A (01-12) slab of LiZrTe2 [P-3m1, trigonal] was studied in r2SCAN+rVV10, where its electron work function equals 3.89 eV.
The (10-10) surface of LiBa3N [P63/mmc] was studied in PBE, where its electron work function equals 2.64 eV.
Within r2SCAN+rVV10, GdOI [Pmmn] is found to have a maximum local moment m_max of 6.85 μ_B, a magnetisation μ_0M of 0.00 T and a ferromagnetic stabilization energy relative to the lowest competing magnetic order of -5 meV per magnetic atom.
SrAlO(BO3) [Pccn] was studied in DD-r2SCANH with spin-orbit coupling, where its DD-r²SCANH direct–fundamental gap difference E_g,dir − E_g equals 0.02 eV.
Within VASP (PBE+U), the beryllium–phosphorus pair in a film of Ga26In10N36 that is 25 nm thick is found to have a trap energy measured from the top of the valence band of 0.7381 eV, an electron capture barrier ΔE_b of 0.506 eV, a decimal logarithm of the non-radiative Shockley–Read–Hall lifetime of -5.22 s and an IQE at 1000 A/cm² of 62.9 %.
sodium-doped SnSe with a dopant concentration of 10^19.05 cm⁻³, grown at 350 °C and anion share 1 was studied in VASP (PBEsol with hybrid band edges) (remark: in holes, at the solubility limit), where its log₁₀(doping limit/cm⁻³) equals 19.62.
ellisite (Tl3AsS3) was studied in r2SCAN, where its total magnetic moment per atom equals 0.00 μB per atom.
AcCuSi3 [I4mm, tetragonal] was studied in r2SCAN, where its mean atomic volume equals 18.8 Å^3/atom.
L12 NbRu3 was studied in PBE, where its mass density equals 11.14 g/cm^3, its E_hull (compound itself excluded from the hull) equals -38 meV per atom, its cohesive energy per atom equals 6.95 eV atom⁻¹ and its DOS(E_F) equals 1.11 per eV per atom.
Within PBE, a (001) slab of CsPd2PbSn [I4mm, tetragonal] is found to have a surface formation energy of 0.22 J/m2.
Within our DFT code (r2SCAN), ZnTe incorporating 10% CdTe and 10^17.05 phosphorus atoms per cm³, grown at 750 °C with anion share 0 under a hydrogen pressure of 10^0 bar and subsequently heat-treated at 400 °C (remark: in holes, at the solubility limit) is found to have a log₁₀(doping limit/cm⁻³) of 19.99.
A (100) slab of AcO [Fm-3m, cubic] was studied in PBE, where its surface formation energy equals 0.59 J/m2.
Within r2SCAN+rVV10, the (0001) surface of NaGe2AsCl14 [P-31c] is found to have an IE (semilocal DFT) of 7.93 eV and a depth of the conduction band minimum below the vacuum level in semilocal DFT of 6.05 eV.
AgInTe2 (silver indium telluride) [I-42d, tetragonal] was studied in r2SCAN+rVV10, where its total magnetic moment per atom equals 0.00 μB per atom.
Ba2BiNiO6 [Fm-3m, cubic] was studied in r2SCAN+U, where its mass density equals 7.65 g/cm^3 and its DOS(E_F) equals 0.179 per eV per atom.
RbAlMo2O8 (rubidium aluminum molybdate) [P-3m1, trigonal] was studied in r2SCAN, where its mass density equals 3.58 g/cm^3, its E_hull (compound itself excluded from the hull) equals -19 meV per atom and its cohesive energy per atom equals 5.64 eV atom⁻¹.